First-principles data

| crystal | space group | case | theory | work function [eV] |
|---|---|---|---|---|
| monoclinic ScNiAl4 | P2_1/m, monoclinic | (110) face, 7.6 Å thick film | BEEF-vdW | 4.25 |
| tetragonal SrHfPd2 | P4/mmm, tetragonal | (110) face, 7.2 Å thick film | r²SCAN | 2.91 |
| ZrTa2WC4 | - | slab model of the (11-20) surface, thickness: approx. 8 Å | r²SCAN | 3.77 |
| orthorhombic Ti3MoPt | Cmcm, orthorhombic | (001) face, 4.4 Å thick film | GGA-PBEsol | 4.35 |
| TiTe4 | - | slab model of the (110) surface, ca. 14 Å thick, outermost tellurium exchanged for selenium | r²SCAN | 4.72 |
| cubic Ba3Pd4Zn4 | I-43m, cubic | (100) face, 7.9 Å thick film | DFT-LDA | 3.96 |
| SiBiTe3 | - | Te_{Bi}× in a sheet, 30-atom host supercell | optB86b-vdW | 4.39 |
| trigonal NbW2 | P-3m1, trigonal | (10-10) face, 3.9 Å thick film | rev-vdW-DF2 | 4.56 |
| monoclinic FePt3Ga | C2/c, monoclinic | (010) face, 7.2 Å thick film | r²SCAN | 5.23 |
| tetragonal PdCu3 | I4/mmm, tetragonal | (100) face, 9.2 Å thick film | r²SCAN | 4.71 |
| tetragonal Ba2Zn | I4/mmm, tetragonal | (110) face, 14.3 Å thick film | MS1 | 2.42 |
| SrNiCuSi | R3m | (11-20) surface, 8.1 Å film | HSE | 3.40 |